Hf4N in Cmce, at 7.5 GPa by DFT (PBEsol) => density of states within about 0.2 eV of the Fermi level 0.624 states/eV per atom
CaScPb6 in P4/mmm by WC (remark: doubtful) => density of states within about 0.2 eV of the Fermi level 0.631 states/eV per atom
Nb3Cu in Pm-3n, on the lattice of Nb3Au by DFT (PBEsol) => density of states within about 0.2 eV of the Fermi level 1.467 states/eV per atom, shear modulus (Hill average) 58.79 GPa, Young's modulus (Hill average) 154.4 GPa, elastic constant C11 257.1 GPa, elastic constant C12 78.44 GPa, elastic constant C44 44.15 GPa
Ag4Cu3Al in I4/mmm, +1.2% uniaxial strain along [001] by DFT (PBEsol) => density of states within about 0.2 eV of the Fermi level 0.289 states/eV per atom, energy relative to the unstrained cell 0.433 meV/atom, uniaxial stress, positive in tension 0.815 GPa
Sr2CoGe in R3m, on the lattice of Sr2IrGe by hybrid DFT (HSE06) => density of states within about 0.2 eV of the Fermi level 0.669 states/eV per atom
ordered Zr0.5Ti0.5Te2 in P2/m, -2% uniaxial strain along [001] by rev-vdW-DF2 (remark: doubtful) => density of states within about 0.2 eV of the Fermi level 0.379 states/eV per atom
BaCaPd2Si2 in P4mm by DFT (PBEsol) => density of states within about 0.2 eV of the Fermi level 0.667 states/eV per atom
Nb5Ir4Pd in P4/mmm, +2% uniaxial strain along [001] by WC => density of states within about 0.2 eV of the Fermi level 0.861 states/eV per atom
HfTi3MoC5 in R3m by DFT (r2SCAN) => density of states within about 0.2 eV of the Fermi level 0.236 states/eV per atom
NiPd5C2 in C2 by r²SCAN+rVV10 => density of states within about 0.2 eV of the Fermi level 0.420 states/eV per atom
KZrCl3 in P63/mmc, on the lattice of KTiCl3 by DFT (PBEsol) (remark: doubtful) => density of states within about 0.2 eV of the Fermi level 0.427 states/eV per atom
Au2CuSn in Fm-3m, at 4 GPa by DFT (LDA) => density of states within about 0.2 eV of the Fermi level 0.269 states/eV per atom, mean Fermi velocity 9.090 10⁵ m/s
Ni7GaAs2 in I4/mmm by DFT (LDA) => density of states within about 0.2 eV of the Fermi level 0.473 states/eV per atom
epsilon-TiO, +1.5% biaxial strain in the (0001) plane, other dimensions held by DFT (PBEsol) (remark: doubtful: the average over energy may be far from the value at the Fermi level itself, and can even change the other way) => density of states within about 0.2 eV of the Fermi level 0.156 states/eV per atom
Zr2SiC in P63/mmc, +0.5% biaxial strain in the (0001) plane by DFT (r2SCAN) => density of states within about 0.2 eV of the Fermi level 0.370 states/eV per atom, energy relative to the unstrained cell 0.757 meV/atom, mean in-plane stress, positive in tension 1.360 GPa
Y2NBi in P4/nmm, +4.5% shear strain between [100] and [001] by hybrid DFT (HSE06) => density of states within about 0.2 eV of the Fermi level 0.035 states/eV per atom